Calculated properties

the gas-phase dissociative ionization e⁻ + GeH(OH)3 → Ge(OH)3⁺ + H + 2 e⁻ was studied in PBE0-D3(BJ)//ωB97X-D3(BJ) (remark: not checked against measurements), where its 0 K thermochemical limit for the reaction equals 11.07 eV. Within B2GP-PLYP-D3(BJ)//ωB97X-D3(BJ), the gas-phase dissociative electron attachment e⁻ + styrene → Ph + C2H3⁻ (remark: not checked against measurements) is found to have a 0 K thermochemical limit for the reaction of 4.36 eV.